First-principles data

Task: estimate the LAK result for In4GaP4Bi (R3m, #160).
Answer: calculated bandgap energy 0.0 eV

Task: estimate the HSE06 result for Zn7S2Se2Te3 (R3m, #160).
Answer: calculated bandgap energy 1.3 eV